DFT results

1. monoclinic BAl2N3 in Cc, #9, +2% (100) biaxial strain: hybrid DFT (HSE06) theoretical bandgap 4.15 eV
2. theta-Al2O3 in C2/m, #12, under an applied pressure of 1.5 GPa: hybrid DFT (HSE06) theoretical bandgap 6.65 eV [observed: Al2O3 (θ, C2/m) at ambient pressure: band gap = 7.4 eV]